DFT results

compound & case & method & remark & net Mo atom uptake per ALD cycle at 100 °C [atoms/nm²] \\
\hline
thermal ALD of molybdenum on Mo(110) with MoBr4 as the precursor and 1,3-cyclohexadiene as the co-reactant & doses: 10 Pa for 2 s then 100 Pa for 10 s, with 5 s purges, chd: 1,3-cyclohexadiene & a mean-field microkinetic model on rev-vdW-DF2 (worse than guessing on published processes) & this model missed its lab check; no growth of Mo, with solid MoBr2 favoured; that may be false, as this functional puts deposition too far uphill & 0.00 \\